Simulation summary

Crystal	Symmetry	System	Method	Remark	Result	observed
O12 Tl6 W1	R-3	sheared by +4.5% between the [11-20] and [0001] axes	PBEsol	-	absorption edge at α = 10 μm⁻¹ 2.029 eV; reflectance R at λ = 589 nm 29.64 %; refractive index at a wavelength of 589 nm 3.281; extinction coefficient κ (λ = 589 nm) 0.572; refractive index at a wavelength of 193 nm 1.774; extinction coefficient κ (λ = 193 nm) 0.818	-
NaCdF3	R3c	-2% uniaxial strain along [11-20]	DD-PBE0	-	absorption edge at α = 10 μm⁻¹ 9.433 eV; reflectance R at λ = 589 nm 2.176 %; refractive index at a wavelength of 589 nm 1.346; extinction coefficient κ (λ = 589 nm) 0.000; refractive index at a wavelength of 193 nm 1.404; extinction coefficient κ (λ = 193 nm) 0.000	-
Al1 O2 S1 Y1	P4mm	-	HSE06	-	absorption edge at α = 10 μm⁻¹ 5.682 eV; reflectance R at λ = 589 nm 12.06 %; refractive index at a wavelength of 589 nm 2.064; extinction coefficient κ (λ = 589 nm) 0.000; refractive index at a wavelength of 193 nm 2.856; extinction coefficient κ (λ = 193 nm) 0.469	-
Br3 Cl2 Ge1 I1 Rb2	Cm	Cm-type order, 60% pairs of dissimilar atoms	PBE0	-	absorption edge at α = 10 μm⁻¹ 2.918 eV; reflectance R at λ = 589 nm 12.94 %; refractive index at a wavelength of 589 nm 2.124; extinction coefficient κ (λ = 589 nm) 0.000; refractive index at a wavelength of 193 nm 2.639; extinction coefficient κ (λ = 193 nm) 0.257	-
O4 Ti1 Zr1	C2/m	-	RS-DDH	-	absorption edge at α = 10 μm⁻¹ 5.306 eV; reflectance R at λ = 589 nm 12.40 %; refractive index at a wavelength of 589 nm 2.087; extinction coefficient κ (λ = 589 nm) 0.000; refractive index at a wavelength of 193 nm 2.544; extinction coefficient κ (λ = 193 nm) 1.200	O4 Ti1 Zr1 (Pbcn): refractive index = 2.2 (film, at 500 nm)
18R-ZnS	R3m	-	r2SCAN	doubtful	absorption edge at α = 10 μm⁻¹ 4.157 eV; extinction coefficient κ (λ = 589 nm) 0.000	-
Ag2 Br5 Hf1 I1	I4mm	-	M11	-	absorption edge at α = 10 μm⁻¹ 8.100 eV; reflectance R at λ = 589 nm 6.510 %; refractive index at a wavelength of 589 nm 1.685; extinction coefficient κ (λ = 589 nm) 0.000; refractive index at a wavelength of 193 nm 1.882; extinction coefficient κ (λ = 193 nm) 0.000	-
Ba3 Ge1 S4	P4/mmm	-	rSCAN	-	absorption edge at α = 10 μm⁻¹ 1.846 eV; reflectance R at λ = 589 nm 31.47 %; refractive index at a wavelength of 589 nm 3.413; extinction coefficient κ (λ = 589 nm) 0.668; refractive index at a wavelength of 193 nm 2.063; extinction coefficient κ (λ = 193 nm) 1.152	-
Br1 N3 Pb1	P2_1/m	-	evGW0@PBEsol	-	absorption edge at α = 10 μm⁻¹ 4.229 eV; reflectance R at λ = 589 nm 16.78 %; refractive index at a wavelength of 589 nm 2.388; extinction coefficient κ (λ = 589 nm) 0.000; refractive index at a wavelength of 193 nm 2.142; extinction coefficient κ (λ = 193 nm) 1.961	-
Bi2 C1 N2 O2	P-3m1	-	PBEsol	-	absorption edge at α = 10 μm⁻¹ 2.500 eV; reflectance R at λ = 589 nm 25.94 %; refractive index at a wavelength of 589 nm 3.076; extinction coefficient κ (λ = 589 nm) 0.005; refractive index at a wavelength of 193 nm 1.743; extinction coefficient κ (λ = 193 nm) 1.433	-
Mg7 Mn1 O8	P4/mmm	-	r2SCAN	-	absorption edge at α = 10 μm⁻¹ 5.707 eV; reflectance R at λ = 589 nm 7.871 %; refractive index at a wavelength of 589 nm 1.780; extinction coefficient κ (λ = 589 nm) 0.000; refractive index at a wavelength of 193 nm 2.068; extinction coefficient κ (λ = 193 nm) 0.294	-
Al2SeSCl2	Pm	+2.4% uniaxial strain along [010], other dimensions held	HSE06+D3	-	absorption edge at α = 10 μm⁻¹ 5.303 eV; reflectance R at λ = 589 nm 10.50 %; refractive index at a wavelength of 589 nm 1.959; extinction coefficient κ (λ = 589 nm) 0.000; refractive index at a wavelength of 193 nm 2.811; extinction coefficient κ (λ = 193 nm) 0.569	-
Al1 La1 O3	Pm-3m	using the LaGaO3 cell parameters	HSE06	-	absorption edge at α = 10 μm⁻¹ 5.668 eV; reflectance R at λ = 589 nm 11.87 %; refractive index at a wavelength of 589 nm 2.051; extinction coefficient κ (λ = 589 nm) 0.000; refractive index at a wavelength of 193 nm 2.721; extinction coefficient κ (λ = 193 nm) 0.804	unstrained Al1 La1 O3 (R-3c): refractive index = 2 (single crystal, at 611 nm)
Al1 Ga4 In1 N8 Y2	Amm2	-	PBEsol	-	absorption edge at α = 10 μm⁻¹ 2.918 eV; reflectance R at λ = 589 nm 23.43 %; refractive index at a wavelength of 589 nm 2.859; extinction coefficient κ (λ = 589 nm) 0.211; refractive index at a wavelength of 193 nm 2.106; extinction coefficient κ (λ = 193 nm) 1.761	-
La1 Mg2 O6 Ta1	R-3	P = 5 GPa	r2SCAN	-	absorption edge at α = 10 μm⁻¹ 5.036 eV; reflectance R at λ = 589 nm 12.04 %; refractive index at a wavelength of 589 nm 2.063; extinction coefficient κ (λ = 589 nm) 0.000; refractive index at a wavelength of 193 nm 2.203; extinction coefficient κ (λ = 193 nm) 1.004	-
Mg2SiO4	P-3m1	-	HSE06	-	absorption edge at α = 10 μm⁻¹ 7.705 eV; reflectance R at λ = 589 nm 5.399 %; refractive index at a wavelength of 589 nm 1.605; extinction coefficient κ (λ = 589 nm) 0.000; refractive index at a wavelength of 193 nm 1.764; extinction coefficient κ (λ = 193 nm) 0.000	Mg2SiO4 (forsterite): refractive index = 1.65 (approximate mean index)
Ca1 O3 Sn1	P4/mbm	-	TASK	-	absorption edge at α = 10 μm⁻¹ 5.308 eV; reflectance R at λ = 589 nm 8.482 %; refractive index at a wavelength of 589 nm 1.822; extinction coefficient κ (λ = 589 nm) 0.000; refractive index at a wavelength of 193 nm 2.077; extinction coefficient κ (λ = 193 nm) 0.278	-
B1 F1 H5 N1	Cmc2_1	-	r²SCAN+D3(BJ)	-	absorption edge at α = 10 μm⁻¹ 7.783 eV; reflectance R at λ = 589 nm 4.096 %; refractive index at a wavelength of 589 nm 1.508; extinction coefficient κ (λ = 589 nm) 0.000; refractive index at a wavelength of 193 nm 1.687; extinction coefficient κ (λ = 193 nm) 0.000	-
Ba2 Cu1 In1 O3 S1	P4/nmm	-	PBEsol	-	absorption edge at α = 10 μm⁻¹ 2.551 eV; reflectance R at λ = 589 nm 21.33 %; refractive index at a wavelength of 589 nm 2.697; extinction coefficient κ (λ = 589 nm) 0.214; refractive index at a wavelength of 193 nm 2.643; extinction coefficient κ (λ = 193 nm) 1.702	-
Al1 Li1 Se2	Aem2	-	HSE06	-	absorption edge at α = 10 μm⁻¹ 4.506 eV; reflectance R at λ = 589 nm 14.84 %; refractive index at a wavelength of 589 nm 2.253; extinction coefficient κ (λ = 589 nm) 0.000; refractive index at a wavelength of 193 nm 2.784; extinction coefficient κ (λ = 193 nm) 1.384	-
Br6 Ge1 K2	I4/m	-	r2SCAN	-	absorption edge at α = 10 μm⁻¹ 2.389 eV; reflectance R at λ = 589 nm 14.36 %; refractive index at a wavelength of 589 nm 2.164; extinction coefficient κ (λ = 589 nm) 0.312; refractive index at a wavelength of 193 nm 2.392; extinction coefficient κ (λ = 193 nm) 0.532	-
Ge3 Se3 Sn1 Te1	Amm2	(100)-plane biaxial strain: -1%	r2SCAN	-	absorption edge at α = 10 μm⁻¹ 0.955 eV; reflectance R at λ = 589 nm 67.17 %; refractive index at a wavelength of 589 nm 4.953; extinction coefficient κ (λ = 589 nm) 4.991; refractive index at a wavelength of 193 nm 1.223; extinction coefficient κ (λ = 193 nm) 1.789	-
As1 O5 V1	P4/nmm	using the VPO5 cell parameters	rev-vdW-DF2	-	absorption edge at α = 10 μm⁻¹ 2.768 eV; reflectance R at λ = 589 nm 22.11 %; refractive index at a wavelength of 589 nm 2.772; extinction coefficient κ (λ = 589 nm) 0.082; refractive index at a wavelength of 193 nm 1.914; extinction coefficient κ (λ = 193 nm) 1.283	-
Zn3MgS4	Cmmm	-	PBE0	-	absorption edge at α = 10 μm⁻¹ 4.338 eV; reflectance R at λ = 589 nm 20.47 %; refractive index at a wavelength of 589 nm 2.652; extinction coefficient κ (λ = 589 nm) 0.002; refractive index at a wavelength of 193 nm 3.582; extinction coefficient κ (λ = 193 nm) 2.130	-
Be1 Mg2 Se1 Te2	Imm2	(010)-plane biaxial strain: +1.2%	HSE06	-	absorption edge at α = 10 μm⁻¹ 4.268 eV; reflectance R at λ = 589 nm 17.34 %; refractive index at a wavelength of 589 nm 2.427; extinction coefficient κ (λ = 589 nm) 0.000; refractive index at a wavelength of 193 nm 2.347; extinction coefficient κ (λ = 193 nm) 2.347	-
Bi6 O8 Se1	R-3	using the Bi6O8S cell parameters	GW (G0W0 from HSE06)	-	absorption edge at α = 10 μm⁻¹ 3.575 eV; reflectance R at λ = 589 nm 20.26 %; refractive index at a wavelength of 589 nm 2.637; extinction coefficient κ (λ = 589 nm) 0.000; refractive index at a wavelength of 193 nm 2.184; extinction coefficient κ (λ = 193 nm) 1.640	-
H6 Mg1 Pb1 Sr1	P3m1	-	TM	-	absorption edge at α = 10 μm⁻¹ 3.009 eV; reflectance R at λ = 589 nm 24.84 %; refractive index at a wavelength of 589 nm 2.988; extinction coefficient κ (λ = 589 nm) 0.000; refractive index at a wavelength of 193 nm 1.536; extinction coefficient κ (λ = 193 nm) 1.703	-
stannite Cu2ZnSiS4	-	(110)-plane biaxial strain: +0.8%	PBEsol	-	absorption edge at α = 10 μm⁻¹ 2.543 eV; reflectance R at λ = 589 nm 27.91 %; refractive index at a wavelength of 589 nm 3.227; extinction coefficient κ (λ = 589 nm) 0.194; refractive index at a wavelength of 193 nm 2.540; extinction coefficient κ (λ = 193 nm) 1.852	-
O8 Se3 Te1	Pm	under uniaxial strain of +2% in the [010] direction	rev-vdW-DF2	-	absorption edge at α = 10 μm⁻¹ 3.648 eV; reflectance R at λ = 589 nm 17.37 %; refractive index at a wavelength of 589 nm 2.429; extinction coefficient κ (λ = 589 nm) 0.000; refractive index at a wavelength of 193 nm 1.701; extinction coefficient κ (λ = 193 nm) 1.596	-
M'-LuTaO4	P2/c	(010) biaxial strain, ε_∥ = +1.5%, ε_⊥ = 0	PBEsol	-	absorption edge at α = 10 μm⁻¹ 4.485 eV; reflectance R at λ = 589 nm 16.26 %; refractive index at a wavelength of 589 nm 2.352; extinction coefficient κ (λ = 589 nm) 0.000; refractive index at a wavelength of 193 nm 2.391; extinction coefficient κ (λ = 193 nm) 1.007	-
Ge1 Se2	P4_12_12	sheared by +3% between the [100] and [001] axes	SCAN	-	absorption edge at α = 10 μm⁻¹ 2.086 eV; reflectance R at λ = 589 nm 34.91 %; refractive index at a wavelength of 589 nm 3.811; extinction coefficient κ (λ = 589 nm) 0.524; refractive index at a wavelength of 193 nm 1.943; extinction coefficient κ (λ = 193 nm) 1.835	unstrained Ge1 Se2 (phase not stated): refractive index = 3.32 (at 589 nm, greatest principal value)
B1 O5 P1 Pb1	P3_121	(10-10)-plane biaxial strain: -1.2%	HSE06	-	absorption edge at α = 10 μm⁻¹ 6.471 eV; reflectance R at λ = 589 nm 8.474 %; refractive index at a wavelength of 589 nm 1.821; extinction coefficient κ (λ = 589 nm) 0.000; refractive index at a wavelength of 193 nm 2.419; extinction coefficient κ (λ = 193 nm) 0.105	-